{"compound": "Ta4BeB3", "space_group": "Pmm2", "system": "(111) surface", "method": "DFT (r2SCAN)", "specific surface energy [J m-2]": 3.43}
{"compound": "Mo2Co3Si Laves phase(0001) surface", "method": "DFT (r2SCAN)", "specific surface energy [J m-2]": 2.75}
{"compound": "rubidium molybdate(001) surface", "space_group": "Pnma", "method": "DFT (r2SCAN)", "specific surface energy [J m-2]": 0.25}
{"compound": "BaDy2O4(100) surface", "space_group": "Pnma", "method": "DFT (r2SCAN)", "specific surface energy [J m-2]": 0.98}
{"compound": "MgPd5Sb", "space_group": "P4/mmm", "system": "(001) surface", "method": "DFT (r2SCAN)", "specific surface energy [J m-2]": 1.38}
{"compound": "LaIr(20-21) surface", "space_group": "P6_3/mmc", "method": "DFT (r2SCAN)", "specific surface energy [J m-2]": 1.13}
{"compound": "Fe7Ni2(0001) surface", "space_group": "P-3m1", "method": "DFT (r2SCAN)", "specific surface energy [J m-2]": 2.54}
{"compound": "Pr2HoSi2", "space_group": "P4/mbm", "system": "(211) surface", "method": "DFT (r2SCAN)", "specific surface energy [J m-2]": 1.17}
{"compound": "Sc2NbCrC3(31-2) surface", "space_group": "C2/m", "method": "DFT (r2SCAN)", "specific surface energy [J m-2]": 1.53}
{"compound": "Ta3Ga2N", "space_group": "P4132", "system": "(211) surface", "method": "DFT (PBEsol)", "specific surface energy [J m-2]": 2.24}
{"compound": "Sr2Ca2Al15", "space_group": "R-3m", "system": "(10-14) surface", "method": "DFT (r2SCAN)", "specific surface energy [J m-2]": 0.66}
{"compound": "Zr3O(10-10) surface", "space_group": "R32", "method": "DFT (r2SCAN)", "specific surface energy [J m-2]": 1.94}
{"compound": "RuZn6(110) surface", "space_group": "Fm-3m", "method": "DFT (r2SCAN)", "specific surface energy [J m-2]": 1.39}
{"compound": "YHg8Cd7O16", "space_group": "C2/m", "system": "(010) surface", "method": "DFT (r2SCAN)", "specific surface energy [J m-2]": 0.49}
{"compound": "NaTlBi4(131) surface", "space_group": "Cmcm", "method": "r2SCAN+rVV10", "remark": "perhaps lowered by a distortion", "specific surface energy [J m-2]": 0.37}
{"compound": "SrAg9Zn2(001) surface", "space_group": "I4_1/amd", "method": "DFT (PBEsol)", "specific surface energy [J m-2]": 0.99}